DFT results

* InAs (F-43m), Frank partial of vacancy type, Burgers vector 1/3⟨111⟩, line along ⟨110⟩, fault plane (111), lowest core structure found, dipole array with cores 16 Å apart: LAK on r²SCAN geometries (remark: the same calculation in HSE06 missed its lab check; the cell has little or no gap, so it may not be converged; bands overlap or are partly filled) highest filled level above the bulk valence band (over both cores, with a bulk gap of 0.26 eV) 0.47 eV, lowest empty level above the bulk valence band (over both cores, with a bulk gap of 0.26 eV) 0.47 eV
* Sc/F co-substituted anatase TiO2 with 1 Sc on the Ti sublattice and 1 F on the O sublattice per 16 f.u., most stable configuration found, fully relaxed cell, orthorhombic Pmm2, parent anatase axes with a ≤ b: DFT-LDA (remark: the same calculation in PBEsol on the r2SCAN+rVV10 structure missed its lab check) optical permittivity along a 6.41, optical permittivity along b 6.66, optical permittivity along c 6.02
* a-InGaZnO4 surface, OH coverage 6.9 nm⁻², etch step *In + *OH + HF(g) + H2O(g) → *In-F + H2O(g) + H2O(g) (HF turning OH into H2O, with H2O as the proton's relay, with its F going to In), surface unit cell of 1.16 nm²: ωB97M-V//r²SCAN+rVV10 (remark: not checked against measurements; a barrierless path may exist; a higher saddle may lie on the way; one patch of a glass that a learned potential made; the saddle covers only a later part of the step; the surface is metastable, as it has a lower form) activation barrier (from the adsorbed state) 0.16 eV, transition-state energy (relative to the separated reactants) -1.39 eV, overall barrier (largest rise from any state to a later one, desorption included) 1.16 eV
* monoclinic HfO2 (P21/c), Ti on Hf's site, net spin 0 μB at charge 0 and 1 μB at charge -1: HSE06 hybrid DFT transition level above valence band (0/-1) 3.74 eV, transition level below conduction band (0/-1) 1.98 eV
* gaseous Mn(MeCp)(CO)3, name: tricarbonyl(methylcyclopentadienyl)manganese: PBE0-D3(BJ)//ωB97X-D3(BJ) (remark: not checked against measurements; the double hybrid and the other functionals disagree; a structure keeps a stray imaginary mode; the ion is at best metastable) anion vertical detachment energy 1.15 eV
* perovskite SrTiO3, (110) film at +3% biaxial strain, space group Cc: r²SCAN+rVV10 (remark: not checked against measurements) share of O in the valence band edge 0.98, share of Ti in the conduction band edge 0.91, share of O in the conduction band edge 0.07
* bare Ru(0001) slab, reaction Ru(EtCp)(NC4H4) → Ru(EtCp)* + NC4H4* (Ru(EtCp)(NC4H4) = (ethylcyclopentadienyl)(pyrrolyl)ruthenium) at a full inhibitor layer of acetylacetone (enol) (bound by Hacac → C5H7O2* + ½ H2; 2.5 per nm²), 1.57 nm² surface unit cell: optB88-vdW//r²SCAN+rVV10 (remark: not checked against measurements; an unconfirmed saddle; the inhibitors move aside, over an unknown barrier; the top may be a constrained point on the way into the layer) transition-state energy (relative to the separated reactants) 0.91 eV, activation barrier (from the adsorbed state) 2.03 eV, shift of the transition-state energy by the inhibitor (inhibited less uninhibited surface, each at its best site) 4.06 eV
* surface reaction CHCCHCC_ads → CHCC_ads + CHC_ads at the Al/Co-terminated (110) surface of CoAl: optB88-vdW//rev-vdW-DF2 (remark: not checked against measurements) reaction energy (each species adsorbed separately) 0.79 eV